Simulation summary

r²SCAN+rVV10 on r²SCAN geometries predicts that the recoil ejection of SiI from the surface of Si(111) with one Si-H bond per outermost atom, of which 5.2 per nm² are converted to Si-I (SiI recoiling as a unit along the outward normal, bound to the surface by 3 Si–Si bonds, its Si initially 2.45 Å below the uppermost atom, 1.15 nm² supercell at 0 K) (remark: the same calculation in r2SCAN missed its lab check on differences between elements' cohesive energies) has a frozen-atom removal energy (to take neutral SiI far away with every atom frozen) of 6.35 eV.

RPBE on r²SCAN geometries predicts that the recoil ejection of AlF from the surface of initially bare α-Al2O3(0001), then modified (O replaced by 2 F: 10.2 per nm²) (kick along the outward normal to the group AlF as a whole with ligands that it shared with its neighbours, which has 1 Al-O, 3 Al-F and 1 F-Al bonds to the surface and whose Al lies 2.74 Å below the highest atom, 1.37 nm² cell at 0 K) (remark: not checked against measurements) has a frozen-atom removal energy (to take neutral AlF far away with every atom frozen) of 11.74 eV.